Calculated properties

Crystal, Case, Theory, Remark, Result
a-SiO2 surface at a coverage of 4.1 OH/nm², "band of the antisymmetric C-H stretch of CH3 bonded to O (4 modes per cell) at the reacting site after the step O-H* + SiPh(OMe)3 → O-SiPh(OMe)2* + MeOH, in-plane cell area of 1.5 nm²", rev-vdW-DF2, "such values missed their lab check in r2SCAN+rVV10; one small patch, and a learned potential made the glass; the product may have lower forms", ω_harm (intensity-weighted mean) 3007 cm⁻¹
gaseous GaHF⁺, "singlet, cation of: fluorohydridogallium", ωB97X-D3(BJ), -, harmonic vibrational frequency of mode 1 of 4 (ascending order) 488 cm⁻¹; harmonic vibrational frequency of mode 2 of 4 (ascending order) 492 cm⁻¹; harmonic vibrational frequency of mode 3 of 4 (ascending order) 826 cm⁻¹; harmonic vibrational frequency of mode 4 of 4 (ascending order) 2206 cm⁻¹